First-principles data

Compound & Symmetry & Method & Result \\
\hline
MgAg2Ga6 & P6/mmm, no. 191 & DFT (r2SCAN) & electrons per atom (filled shells, Ag 4d) 9.8; band centre from the Fermi level (filled shells, Ag 4d) -5.06 eV; electrons per atom (filled shells, Ga 4s) 1.3; band centre from the Fermi level (filled shells, Ga 4s) -5.88 eV; electrons per atom (filled shells, Ga 4p) 2.2; band centre from the Fermi level (filled shells, Ga 4p) -3.99 eV \\
KCe(NH2)4 & C2/c, no. 15 & DFT (r2SCAN) & electrons per atom (filled shells, N 2p) 4.3; band centre from the valence band top (filled shells, N 2p) -5.25 eV; electrons per atom (filled shells, H 1s) 0.4; band centre from the valence band top (filled shells, H 1s) -8.22 eV \\
GdCu2InO4 & P-3m1 & DFT (r2SCAN) & electrons per atom (filled shells, Gd 5d) 1.3; band centre from the valence band top (filled shells, Gd 5d) -3.97 eV; electrons per atom (filled shells, Gd 4f) 7.1; band centre from the valence band top (filled shells, Gd 4f) -3.24 eV; electrons per atom (filled shells, Cu 3d) 9.6; band centre from the valence band top (filled shells, Cu 3d) -1.06 eV \\
MnIn2GeO6 & R3, no. 146 & r²SCAN+U & electrons per atom (filled shells, Mn 3d) 5.2; band centre from the valence band top (filled shells, Mn 3d) -2.25 eV; electrons per atom (filled shells, In 5s) 0.6; band centre from the valence band top (filled shells, In 5s) -5.99 eV; electrons per atom (filled shells, In 5p) 0.7; band centre from the valence band top (filled shells, In 5p) -4.32 eV \\
FeCoNi2 & Cmmm & DFT (r2SCAN) & electrons per atom (filled shells, Fe 3d) 6.7; band centre from the Fermi level (filled shells, Fe 3d) -3.33 eV; electrons per atom (filled shells, Co 3d) 7.7; band centre from the Fermi level (filled shells, Co 3d) -2.98 eV; electrons per atom (filled shells, Ni 3d) 8.8; band centre from the Fermi level (filled shells, Ni 3d) -2.46 eV \\
SrCaPd2 & Amm2, no. 38 & DFT (r2SCAN) & electrons per atom (filled shells, Pd 4d) 9.7; band centre from the Fermi level (filled shells, Pd 4d) -2.44 eV \\
Co3Si & I4/mcm, no. 140 & DFT (r2SCAN) & electrons per atom (filled shells, Co 3d) 7.9; band centre from the Fermi level (filled shells, Co 3d) -2.31 eV; electrons per atom (filled shells, Si 3p) 3.0; band centre from the Fermi level (filled shells, Si 3p) -4.93 eV \\
CdAl4Sb4S & R3m, no. 160 & r²SCAN+rVV10 & electrons per atom (filled shells, Cd 4d) 10; band centre from the valence band top (filled shells, Cd 4d) -8.88 eV; electrons per atom (filled shells, Al 3p) 1.9; electrons per atom (filled shells, Sb 5s) 1.4; band centre from the valence band top (filled shells, Sb 5s) -9.42 eV; electrons per atom (filled shells, Sb 5p) 3.7 \\